Simulation summary

With r2SCAN+rVV10, we obtain for orthorhombic AgHg₂O₂(NO₃) (No. 62) an occupation n_4d per Ag atom of 9.9, a DOS-weighted average of E − E_VBM over occupied Ag 4d states of -1.99 eV, an occupation n_5d per Hg atom of 9.7, a DOS-weighted average of E − E_VBM over occupied Hg 5d states of -6.11 eV, an occupation n_2p per N atom of 1.8 and a DOS-weighted average of E − E_VBM over occupied N 2p states of -9.13 eV.
With r2SCAN, we obtain for ZrTaGa (P4/nmm) an occupation n_4d per Zr atom of 2.9, a centre of gravity of the occupied Zr 4d states with respect to the Fermi energy of -1.44 eV, an occupation n_5d per Ta atom of 4.0, a centre of gravity of the occupied Ta 5d states with respect to the Fermi energy of -1.86 eV, an occupation n_4s per Ga atom of 1.1 and a centre of gravity of the occupied Ga 4s states with respect to the Fermi energy of -6.63 eV.
Calculations on orthorhombic PtCu₁₄Au (No. 38) with r2SCAN yield an occupation n_5d per Pt atom of 9.2, a centre of gravity of the occupied Pt 5d states with respect to the Fermi energy of -3.45 eV, an occupation n_3d per Cu atom of 9.8, a centre of gravity of the occupied Cu 3d states with respect to the Fermi energy of -2.83 eV, an occupation n_5d per Au atom of 9.7 and a centre of gravity of the occupied Au 5d states with respect to the Fermi energy of -5.36 eV.
Calculations on trigonal Y₃AgGa₂ (No. 164) with r2SCAN yield an occupation n_4d per Y atom of 2.1, a centre of gravity of the occupied Y 4d states with respect to the Fermi energy of -2.09 eV, an occupation n_4d per Ag atom of 9.7, a centre of gravity of the occupied Ag 4d states with respect to the Fermi energy of -5.21 eV, an occupation n_4s per Ga atom of 1.2 and a centre of gravity of the occupied Ga 4s states with respect to the Fermi energy of -6.33 eV.
Calculations on monoclinic La₃Co₄Zn₂ (No. 12) with r2SCAN yield an occupation n_3d per Zn atom of 9.9 and a centre of gravity of the occupied Zn 3d states with respect to the Fermi energy of -7.30 eV.
Calculations on rhombohedral Ba₂Pd₆AuB (No. 166) with r2SCAN yield an occupation n_2p per B atom of 2.3 and a centre of gravity of the occupied B 2p states with respect to the Fermi energy of -4.67 eV.
Calculations on tetragonal Sr₂InGa₄Al₃ (No. 115) with r2SCAN yield an occupation n_4p per Ga atom of 2.5, a centre of gravity of the occupied Ga 4p states with respect to the Fermi energy of -3.11 eV, an occupation n_3p per Al atom of 2.2 and a centre of gravity of the occupied Al 3p states with respect to the Fermi energy of -3.54 eV.
With r2SCAN, we obtain for orthorhombic Tl₂Sr₃O₆ (No. 55) an occupation n_6s per Tl atom of 0.9, a DOS-weighted average of E − E_VBM over occupied Tl 6s states of -5.02 eV, an occupation n_6p per Tl atom of 0.8, a DOS-weighted average of E − E_VBM over occupied Tl 6p states of -2.42 eV, an occupation n_2p per O atom of 5.1 and a DOS-weighted average of E − E_VBM over occupied O 2p states of -1.48 eV.